HSE06 gives the Ta_Zr defect in monoclinic ZrO2 (μ_tot(q = +1) = 0 μB, μ_tot(q = 0) = 1 μB) (remark: from an extrapolated curve; such barriers missed their lab check, and real ones can be far lower) a classical electron trapping barrier from configuration-coordinate potential energy curves, defect charge +1 before capture of 0.00 eV and a Marcus barrier for conduction-band electron capture by the +1 charge state of 0.00 eV.
r²SCAN gives vanadium (V, which isn't a vacancy) on Ti's site in rutile TiO2 in P42/mnm (net spin 0 μB at charge +1 and 1 μB at charge 0) (remark: depends on the cell's size; from an extrapolated curve; such barriers missed their lab check, and real ones can be far lower) a classical electron trapping barrier from configuration-coordinate potential energy curves, defect charge +1 before capture of 0.01 eV and a Marcus barrier for conduction-band electron capture by the +1 charge state of 0.01 eV.
HISS gives Zr on Ga's site next to a vacancy of O in beta-Ga2O3 in C2/m (on the Ga site with 6 O neighbours at a mean 2.00 Å and the O site with 4 Ga neighbours at a mean 2.01 Å, net spin 1 μB at charge +2 and 0 μB at charge +1, in a metastable form at charge +2 and +1) (remark: one charge is never the lowest (negative U); the pair isn't bound at some charges; from an extrapolated curve; such barriers missed their lab check, and real ones can be far lower) a classical electron trapping barrier from configuration-coordinate potential energy curves, defect charge +2 before capture of 0.24 eV.
r²SCAN predicts that the Ta_Al defect in wurtzite AlN (μ_tot(q = +1) = 1 μB, μ_tot(q = 0) = 2 μB) (remark: the carrier changes its orbital on the way; from an extrapolated curve; such barriers missed their lab check, and real ones can be far lower) has a ΔE_b for hole capture, q = 0 (classical, from potential energy curves along the configuration coordinate) of 2.44 eV.
HISS predicts that Co on Si's site in 3C-SiC in F-43m (net spin 4 μB at charge -1 and 3 μB at charge -2) (remark: the spin is unsure; such barriers missed their lab check, and real ones can be far lower) has a classical electron trapping barrier from configuration-coordinate potential energy curves, defect charge -1 before capture of 0.15 eV and a Marcus barrier for conduction-band electron capture by the -1 charge state of 0.14 eV.
DD-r2SCAN predicts that Fe_Ga–V_N in wurtzite GaN (μ_tot(q = +1) = 5 μB, μ_tot(q = 0) = 4 μB) (remark: from an extrapolated curve; such barriers missed their lab check, and real ones can be far lower) has a classical electron trapping barrier from configuration-coordinate potential energy curves, defect charge +1 before capture of 0.93 eV.